1. O vacancy with added N near the amorphous Al2O3/amorphous InGa3Zn2O8 interface, 0.3 Å deep in a-InGa3Zn2O8, measured from interface 1: HSE06 (remark: one site in one model; shallow levels aren't counted; a nearby site is lower; a lower state of another sort isn't counted; includes a wider rearrangement of the stack) stable charge state at the VBM of amorphous InGa3Zn2O8 4 e, stable charge state at the CBM of amorphous InGa3Zn2O8 -1 e
2. O-vacancy defect near the interface of an amorphous HfO2 film on amorphous InGa3Zn2O8, interface 1, depth 0.7 Å into a-InGa3Zn2O8, CN(Ga) = 1, CN(Hf) = 1, CN(Zn) = 1: TASK (remark: one site in one model; shallow levels aren't counted; a nearby site is lower; a lower state of another sort isn't counted; a lower structure may be missing) stable charge state at the VBM of amorphous InGa3Zn2O8 2 e, stable charge state at the CBM of amorphous InGa3Zn2O8 0.00 e